[r2SCAN+rVV10] rhombohedral Ba₂PbB₆O₁₂ [No. 148], neutral interstitial lead (Pbᵢ), 42 atoms per supercell, pure elements as reference: formation energy = 2.84 eV